With r²SCAN+U, we obtain for Na4ZnMnO6 (C2) a net moment of 0.42 μB per atom.